1T-PtSe2, under biaxial strain of +1.5% in the (0001) plane, other dimensions fixed / LDA / density of states within about 0.2 eV of the Fermi level 0.256 states/eV per atom / mean Fermi velocity 4.719 10⁵ m/s
ZrTiO4 (space group C2/m), -1% biaxial strain in the (001) plane / PBE (remark: doubtful) / hole mass (harmonic mean over directions) 2.093 m_e
Mg7S6Se (space group Imm2) / PET-OMat-S (machine-learned potential) / bulk modulus 53 GPa
SnGe2Si3N8 (space group Pm), under biaxial strain of +2.4% in the (010) plane, other dimensions fixed / PBE / theoretical smallest direct gap 1.869 eV
Sn2Cu3Au3 (space group P-6m2), biaxial ε_∥ = +1%, (0001) plane / r2SCAN / density of states within about 0.2 eV of the Fermi level 0.257 states/eV per atom / mean in-plane stress, positive in tension 0.734 GPa
SnGeSi (space group P-3m1), [11-20] axis strained uniaxially by -1.5% / PET-OMAD-S (machine-learned potential) / energy relative to the unstrained cell 1.456 meV/atom / uniaxial stress, positive in tension -1.244 GPa
Y2O3 (space group P2_1/m), biaxial ε_∥ = -0.75%, (010) plane / PBEsol / hole mass (harmonic mean over directions) 1.156 m_e / energy relative to the unstrained cell 1.727 meV/atom / mean in-plane stress, positive in tension -2.621 GPa
InGaN2 (space group P-4m2) / PBE / bulk modulus 142 GPa
SnPb2SeTe2 (space group P-3m1) / PBE (remark: doubtful) / hole mass (harmonic mean over directions) 0.109 m_e
ordered Sn0.5Ge3.5Pb3 (space group C2) / PET-OMat-S (machine-learned potential) / lowest optical phonon at the zone centre (negative if imaginary) 36.18 cm⁻¹
rock-salt AgF (space group Fm-3m) / PET-OMAD-S (machine-learned potential) / elastic constant C11 90.82 GPa / elastic constant C12 64.61 GPa / elastic constant C44 -4.92 GPa
L12 Pt3Ni, under biaxial strain of -3.6% in the (110) plane, other dimensions fixed / PBE / mean distance to the nearest neighbour 2.641 Å / shortest distance from Pt to its first shell of neighbours 2.641 Å / longest distance from Pt to its first shell of neighbours 2.740 Å